PBE0-D3(BJ) predicts that the gas-phase reaction HfPhCl3 → HfCl3 + Ph has a Hf-C distance to the leaving ligand in the reactant of 2.160 Å, a total Wiberg-Mayer bond order to the leaving ligand of 0.88, a relaxed force constant of the bond that breaks of 229 N/m, a Bader charge on the leaving ligand in the reactant of -0.49 e and an electronic dissociation energy to unrelaxed fragments of 395 kJ/mol. PBE0-D3(BJ) predicts that the gas-phase reaction HfMe(OMe)3 → Hf(OMe)3 + Me has a Hf-C distance to the leaving ligand in the reactant of 2.221 Å, a total Wiberg-Mayer bond order to the leaving ligand of 0.83, a relaxed force constant of the bond that breaks of 190 N/m, a Bader charge on the leaving ligand in the reactant of -0.58 e and an electronic dissociation energy to unrelaxed fragments of 373 kJ/mol. PBE0-D3(BJ) predicts that the gas-phase reaction HfPh4 → HfPh3 + Ph has a Hf-C distance to the leaving ligand in the reactant of 2.192 Å, a total Wiberg-Mayer bond order to the leaving ligand of 0.84, a relaxed force constant of the bond that breaks of 202 N/m, a Bader charge on the leaving ligand in the reactant of -0.58 e and an electronic dissociation energy to unrelaxed fragments of 410 kJ/mol. PBE0-D3(BJ) gives the gas-phase reaction Hf(MeCp)Et3 → Hf(MeCp)Et2 + Et a Hf-C distance to the leaving ligand in the reactant of 2.223 Å, a total Wiberg-Mayer bond order to the leaving ligand of 0.81, a relaxed force constant of the bond that breaks of 174 N/m, a Bader charge on the leaving ligand in the reactant of -0.57 e and an electronic dissociation energy to unrelaxed fragments of 359 kJ/mol.